DFT results

Task: estimate the r2SCAN+rVV10 result for a tetragonal P4mm PbZr₀.₅Ti₀.₅O₃(001) ferroelectric capacitor with Ag(001) electrodes under short-circuit boundary conditions (16 cation planes thick, ending in (Zr,Ti)O2 below and PbO above, ordered alloy, fcc Ag strained to fit the film, single domain, polarized away from the top interface) (remark: not checked against measurements; an interface reacted).
Answer: out-of-plane electric field E_film (negative if opposed to the polarization P) -3.8 MV/cm

Task: estimate the HSE06-D3(BJ)//r2SCAN+rVV10 result for the ligand transfer F* + SiH2Cl2 → Cl* + SiH2FCl, which hands Cl to a top Zn atom (originally bonded to 4 F and 1 O) on fluorinated hexagonal wurtzite (P6_3mc) ZnO(101̄0) with 11.9 F/nm² (1.34 nm² surface cell) (remark: not checked against measurements; the surface is metastable, as it has a lower form).
Answer: pre-reaction adsorption energy, negative for a bound state -0.54 eV, net reaction energy including product desorption, relative to the separated reactants -1.01 eV, reaction energy from the separated reactants to the adsorbed products, before desorption -1.56 eV and energy of the desorbed gaseous product relative to its adsorbed state 0.55 eV

Task: estimate the ωB97M-V/C-PCM//B3LYP-D4 result for the Si–H hydrolysis step for Si(SiH₃)₂(OH)-H in water, facilitated by NH₃ (silicon cluster model) (3 extra explicit H2O, [etchant] = 1 M, associative pathway) (remark: this method missed its lab check; no saddle was found, so a constrained structure stands in for it).
Answer: ΔG of TS2 vs. separated reactants (Si–H cleavage, 25 °C) 79.4 kJ mol⁻¹

Q: What does r2SCAN give for Ag vacancy (v_Ag) diffusion in Ag (#225) (diffusion of the material's own atoms)?
A: The defect relaxation volume in the ground state is -5.6 Å³ and the defect relaxation volume in the saddle-point configuration is -2.4 Å³.

Task: estimate the r2SCAN+rVV10 result for SiO₂(0001) (α-quartz, 9.7 F per nm²) after adsorbing 4.2 HF per nm² (1.44 nm² surface cell) (remark: a rebuilt layer, which a real surface needn't reach).
Answer: mean Bader charge of added F bonded to 1 Si -0.86 e and mean F-Si bond length for added F bonded to 1 Si 1.570 Å

Task: estimate the HSE06 on r2SCAN geometries result for a Zn atom (bonded to 4 O; 3.45 Å from the defect) at an O vacancy holding one H (charge -1; as H on metal; the missing O was bonded to 1 Ga and 3 Zn; nearest metals Ga at 1.6 Å, Zn at 1.7 Å, Zn at 2.1 Å, Zn at 2.2 Å and Zn at 3.0 Å) in amorphous Ga-Zn-O with Ga:Zn = 1:5 (remark: such values missed their lab check; a learned potential made the glass; it may ionize in a larger cell; metals trap two of the electrons, and in HSE06 such forms are almost never as stable as charge +1).
Answer: ⁶⁷Zn quadrupole coupling C_Q (eQV_zz/h) 21.2 MHz

Q: What does r2SCAN + harmonic transition-state theory give for a threefold-coordinated Ge atom with one dangling bond and three Ge neighbours, near the interface between Al₂O₃ and Ge(001) (0.6 Å into the Ge from interface 2, the lower (001) face of Ge against Al2O3, total charge 0, reaction: among the atoms of Ge• + HCl, a step that breaks O-Al, Al-Cl, O-H and Al-Cl and forms Ge-Cl, Ge-H and Al-O) (remark: one path at one site in one model; a more direct path may be much lower; more than one step, with one saddle converged; only H's modes are counted; no tunnelling; not checked against measurements)?
A: The forward H/D kinetic isotope effect at 125 °C is 5.0, the forward H/D kinetic isotope effect at 400 °C is 2.7, the k_r,H/k_r,D at 125 °C is 2.3 and the k_r,H/k_r,D at 400 °C is 1.8.

Task: estimate the r2SCAN with half a core hole result for an O atom (neighbours Ga at 1.83 Å (which has 5 O), Ga at 1.85 Å (5 O), In at 2.35 Å (7 O)) in amorphous 1:4:1 indium-gallium-zinc oxide (no defects, quench #5, broadening = 1 eV, energy calibrated to expt. ZnO peak) (remark: not checked against measurements; a learned potential made the glass).
Answer: cross section at the 1st of 5 maxima in the O K-edge NEXAFS spectrum 0.83 Mb, cross section at the 2nd of 5 maxima in the O K-edge NEXAFS 0.99 Mb, maximum cross-section of the 3rd of 5 peaks in the O K-edge absorption spectrum 1.07 Mb, photoabsorption cross-section σ at O K-edge peak 4 of 5 1.00 Mb and photoabsorption cross-section σ at O K-edge peak 5 of 5 0.44 Mb